First-principles data

| formula | symmetry | system | lab value | functional | result |
|---|---|---|---|---|---|
| Na<sub>2</sub>MgSiO<sub>4</sub> | Pc, monoclinic | - | - | DFT-r2SCAN | D<sub>calc</sub> 2.68 g/cm^3; ΔE vs. competing phases -9 meV per atom; crystal binding energy relative to isolated atoms 5.16 eV per atom |
| RbPbF<sub>3</sub> | R3c, rhombohedral | - | - | r2SCAN+rVV10 | D<sub>calc</sub> 5.84 g/cm^3; ΔE vs. competing phases 24 meV per atom; crystal binding energy relative to isolated atoms 4.03 eV per atom |
| WSeS | R3m | - | - | r2SCAN+rVV10 | D<sub>calc</sub> 8.46 g/cm^3; ΔE vs. competing phases 8 meV per atom; crystal binding energy relative to isolated atoms 5.48 eV per atom |
| BaZnGeSe4 | I222 | - | BaZnGeSe4 (orthorhombic): density 4.897 g/cm³ (calculated from X-ray cell) | DFT-r2SCAN | D<sub>calc</sub> 4.80 g/cm^3; ΔE vs. competing phases 8 meV per atom; crystal binding energy relative to isolated atoms 3.62 eV per atom |
| W<sub>2</sub>O<sub>5</sub>Cl<sub>2</sub> | Fmm2, orthorhombic | - | - | r2SCAN+D4 | D<sub>calc</sub> 5.37 g/cm^3; ΔE vs. competing phases 11 meV per atom |
| Ho2CuSn2Sb2 | Amm2 | no spin | - | r2SCAN+rVV10 | D<sub>calc</sub> 8.46 g/cm^3; DOS at E<sub>F</sub> 0.307 per eV per atom |
| KMo<sub>3</sub>S<sub>3</sub> | P6<sub>3</sub>/m, hexagonal | - | - | DFT-r2SCAN | D<sub>calc</sub> 4.68 g/cm^3; ΔE vs. competing phases -85 meV per atom; crystal binding energy relative to isolated atoms 4.75 eV per atom |
| HfN | P6<sub>3</sub>/mmc, hexagonal | - | HfN (cubic, Fm-3m): cohesive energy 7.57 eV per atom (atomization energy from thermochemical data at 298 K); HfN (fcc, Fm-3m): density 13.84 g/cm³ (theoretical density) | DFT-r2SCAN | D<sub>calc</sub> 13.75 g/cm^3; ΔE vs. competing phases -61 meV per atom; crystal binding energy relative to isolated atoms 7.49 eV per atom; DOS at E<sub>F</sub> 0.10 per eV per atom |
| Ni2Po2Cl | P3m1 | - | - | DFT-r2SCAN | D<sub>calc</sub> 7.99 g/cm^3; ΔE vs. competing phases 88 meV per atom; crystal binding energy relative to isolated atoms 3.27 eV per atom; DOS at E<sub>F</sub> 0.70 per eV per atom |
| LiCl | P6<sub>3</sub>mc, hexagonal | - | LiCl (Fm-3m): density 2.07 g/cm³ (theoretical density); LiCl (NaCl type, Fm-3m): cohesive energy 3.58 eV per atom | r2SCAN+rVV10 | D<sub>calc</sub> 1.75 g/cm^3; ΔE vs. competing phases 19 meV per atom; crystal binding energy relative to isolated atoms 3.57 eV per atom |
| Cs<sub>2</sub>MoO<sub>4</sub> | Fddd, orthorhombic | - | Cs2MoO4 (orthorhombic, Pnma): density 4.36 g/cm³ (ceramic, 298 K, theoretical density from X-ray lattice parameters, powder XRD) | DFT-r2SCAN | D<sub>calc</sub> 4.05 g/cm^3; crystal binding energy relative to isolated atoms 4.90 eV per atom |
| NaRe<sub>2</sub>O<sub>6</sub> | Fm-3m, cubic | - | - | DFT-r2SCAN | D<sub>calc</sub> 7.48 g/cm^3; ΔE vs. competing phases 29 meV per atom; crystal binding energy relative to isolated atoms 5.53 eV per atom; DOS at E<sub>F</sub> 0.25 per eV per atom |
| Be2ThB2O7 | Pmn21 | - | - | DFT-r2SCAN | D<sub>calc</sub> 6.32 g/cm^3; ΔE vs. competing phases 25 meV per atom; crystal binding energy relative to isolated atoms 6.91 eV per atom |
| Ti3PdO | Pm-3m | - | - | DFT-r2SCAN | D<sub>calc</sub> 6.49 g/cm^3; ΔE vs. competing phases 37 meV per atom; crystal binding energy relative to isolated atoms 5.59 eV per atom; DOS at E<sub>F</sub> 0.76 per eV per atom |
| HfSe<sub>2</sub> | R3m, rhombohedral | spin polarisation off | HfSe2 (P-3m1): density 7.46 g/cm³ | r2SCAN+rVV10 | D<sub>calc</sub> 7.41 g/cm^3; crystal binding energy relative to isolated atoms 5.38 eV per atom |
| RbK7ZnSn | Ama2 | - | - | DFT-r2SCAN | D<sub>calc</sub> 1.50 g/cm^3; crystal binding energy relative to isolated atoms 1.20 eV per atom |
| CsYS<sub>2</sub> | R-3m, rhombohedral | - | - | DFT-r2SCAN | D<sub>calc</sub> 4.07 g/cm^3; ΔE vs. competing phases -89 meV per atom; crystal binding energy relative to isolated atoms 4.82 eV per atom |
| NbS2I2 | C2/m | - | - | r2SCAN+D3 | D<sub>calc</sub> 4.71 g/cm^3 |
| NaTiIr<sub>2</sub> | Fm-3m, cubic | - | - | DFT-r2SCAN | D<sub>calc</sub> 12.74 g/cm^3; ΔE vs. competing phases 420 meV per atom; crystal binding energy relative to isolated atoms 5.22 eV per atom; DOS at E<sub>F</sub> 0.44 per eV per atom |
| CuGaSi<sub>2</sub>As<sub>4</sub> | I-4, tetragonal | - | - | DFT-r2SCAN | D<sub>calc</sub> 4.83 g/cm^3; ΔE vs. competing phases -13 meV per atom; crystal binding energy relative to isolated atoms 3.65 eV per atom |
| Li<sub>2</sub>CuSi | F-43m, cubic | - | - | DFT-PBEsol | D<sub>calc</sub> 3.65 g/cm^3; DOS at E<sub>F</sub> 0.25 per eV per atom |
| Cs<sub>2</sub>PtHgCd | Immm, orthorhombic | - | - | DFT-r2SCAN | D<sub>calc</sub> 7.48 g/cm^3; crystal binding energy relative to isolated atoms 1.95 eV per atom; DOS at E<sub>F</sub> 0.39 per eV per atom |
| AgMo6Se2S6 | R-3 | - | - | DFT-r2SCAN | D<sub>calc</sub> 6.08 g/cm^3; ΔE vs. competing phases 49 meV per atom; crystal binding energy relative to isolated atoms 4.65 eV per atom; DOS at E<sub>F</sub> 0.54 per eV per atom |
| RbKPb<sub>2</sub>O<sub>3</sub> | R32, rhombohedral | - | - | DFT-r2SCAN | D<sub>calc</sub> 5.90 g/cm^3; ΔE vs. competing phases 27 meV per atom; crystal binding energy relative to isolated atoms 3.63 eV per atom |
| Li<sub>3</sub>MoO<sub>4</sub>(OH) | Cc, monoclinic | - | - | r2SCAN+rVV10 | D<sub>calc</sub> 3.69 g/cm^3; crystal binding energy relative to isolated atoms 4.84 eV per atom |
| Mg<sub>2</sub>PtH<sub>2</sub> | I4/mmm, tetragonal | - | - | DFT-r2SCAN | D<sub>calc</sub> 6.65 g/cm^3; ΔE vs. competing phases 190 meV per atom; crystal binding energy relative to isolated atoms 3.09 eV per atom; DOS at E<sub>F</sub> 0.22 per eV per atom |
| NaMgRhH<sub>6</sub> | F-43m, cubic | - | - | DFT (LDA) | D<sub>calc</sub> 3.48 g/cm^3 |
| SrTiSiO<sub>5</sub> | C2/c, monoclinic | - | - | DFT-r2SCAN | D<sub>calc</sub> 4.15 g/cm^3; ΔE vs. competing phases 4 meV per atom; crystal binding energy relative to isolated atoms 6.47 eV per atom |
| ReAl | Pm-3m, cubic | - | - | DFT-r2SCAN | D<sub>calc</sub> 12.60 g/cm^3; crystal binding energy relative to isolated atoms 5.57 eV per atom; DOS at E<sub>F</sub> 1.033 per eV per atom |
| ordered Hg<sub>0.3</sub>Zn<sub>0.7</sub>Cl<sub>2</sub> | C2, monoclinic | - | - | r2SCAN+rVV10 | D<sub>calc</sub> 3.87 g/cm^3; ΔE vs. competing phases 28 meV per atom; crystal binding energy relative to isolated atoms 2.56 eV per atom |
| Ca<sub>2</sub>Mg<sub>5</sub>Si<sub>4</sub> | Immm, orthorhombic | - | - | DFT-r2SCAN | D<sub>calc</sub> 2.23 g/cm^3; crystal binding energy relative to isolated atoms 3.11 eV per atom; DOS at E<sub>F</sub> 0.135 per eV per atom |
| NaTaSi<sub>2</sub>O<sub>7</sub>·3H<sub>2</sub>O | P1, triclinic | spin polarisation off | - | DFT-r2SCAN | D<sub>calc</sub> 3.67 g/cm^3; crystal binding energy relative to isolated atoms 5.11 eV per atom |